DFT results

Formula & Space group & Case & Method & Remark & Result \\
\hline
ordered Hf0.5Zr0.5O2 & Pc & zinc-for-hafnium substitution (Zn(Hf)), net spin 1 μB at charge -1 and 0 μB at charge -2 & HISS & one charge is never the lowest (negative U); such barriers missed their lab check, and real ones can be far lower & classical electron-capture energy barrier from the crossing of the configuration-coordinate curves, initial charge -1 2.18 eV; Marcus barrier for electron capture in charge state -1 1.90 eV \\
a-In–Ga–Zn–O with cation ratio In:Ga:Zn = 3:2:1 & - & O atom (bonded to 2 In, 1 Ga and 1 Zn; 3.28 Å from the defect) at an O vacancy holding one H (charge +1; as H on metal; the missing O was bonded to 2 In and 2 Ga; nearest metals Ga at 1.8 Å, Ga at 2.1 Å, In at 2.5 Å, In at 2.6 Å and In at 3.6 Å) & DFT-r2SCAN & such values missed their lab check; a learned potential made the glass; the sign means little, as η is near 1 & ¹⁷O quadrupolar coupling constant C_Q 2.39 MHz; asymmetry η_Q of the quadrupole coupling tensor 0.99 \\
NH3 surface species on ScSi(010) with Sc and Si in the topmost layer (axis lengths c < a < b) & - & - & RPBE//rev-vdW-DF2 & the same calculation in rev-vdW-DF2 missed its lab check & adsorption energy ΔE_ads (exothermic negative) -0.64 eV \\
HfSiO4 & I41/amd & F on O's site next to interstitial H, charge -1, spin 1/2, about C1 symmetry, nucleus: Hf with 7 O at 2.16 to 2.34 Å and 1 F at 2.26 Å, with the most spin & r2SCAN on HSE06 geometries & this charge is never the stable one & atomic spin population (Voronoi partitioning) 0.533 electrons \\